Simulation summary

crystal	symmetry	system	method	result
CaPd2NiGa4	R-3m	Co substituting for Pd, 1 in 8	PBEsol	density of states within about 0.4 eV of the Fermi level 0.435 states/eV per atom
In3Se	R-3m	phosphorus substitutional on selenium, site fraction 1/7	r²SCAN+SOC	density of states within about 0.4 eV of the Fermi level 0.362 states/eV per atom
Ti3Rh2In3	P-62m	Ta substituting for Ti, 1 in 9	HSE06	density of states within about 0.4 eV of the Fermi level 0.376 states/eV per atom
Ti2CGe	R-3m	molybdenum substitutional on titanium, site fraction 1/14	r²SCAN	density of states within about 0.4 eV of the Fermi level 0.527 states/eV per atom
Y2CoIn8	Cmmm	-	r²SCAN	density of states within about 0.4 eV of the Fermi level 0.388 states/eV per atom
BaMg11Zn	P-1	neutral zinc antisite on the magnesium site (next to 2 Ba, 9 Mg and 1 Zn), 26-atom host supercell	vdW-DF3-opt1	density of states within about 0.4 eV of the Fermi level 0.467 states/eV per atom
Co3AuN	Pm-3m	gallium substitutional on gold, site fraction 1/8	r²SCAN	density of states within about 0.4 eV of the Fermi level 0.557 states/eV per atom; spin polarisation near the Fermi level -66.11 %; net spin moment of the cell 38.69 μB; largest spin moment on one atom 1.600 μB
Hf4Co7Ge6	Im-3m	lanthanum substitutional on hafnium, site fraction 1/8	MS0	density of states within about 0.4 eV of the Fermi level 0.485 states/eV per atom